At the r2SCAN level, an O atom (bonded to 4 Zn; 3.80 Å from the defect) at an O vacancy holding one H (charge -1; as H on metal; the missing O was bonded to 2 In and 1 Zn; nearest metals In at 1.7 Å, Zn at 1.8 Å, In at 2.6 Å, Zn at 2.8 Å and In at 3.0 Å) in amorphous In-Zn mixed oxide with a molar In-to-Zn ratio of 1:5 (remark: such values missed their lab check; a learned potential made the glass; it may ionize in a larger cell; metals trap two of the electrons, and in HSE06 such forms are almost never as stable as charge +1) shows a C_Q (e²qQ/h) of ¹⁷O of 0.97 MHz and a η (EFG) of 0.50.